r²SCAN predicts that Pb2(IO3)(PO4) (#14) has a 6s orbital population per Pb atom (occupied states) of 1.9, an occupied Pb 6s band center relative to the valence band maximum of -4.98 eV, a 6p orbital population per Pb atom (occupied states) of 0.8, an occupied Pb 6p band center relative to the valence band maximum of -3.29 eV, a 3p orbital population per P atom (occupied states) of 1.0 and an occupied P 3p band center relative to the valence band maximum of -4.84 eV.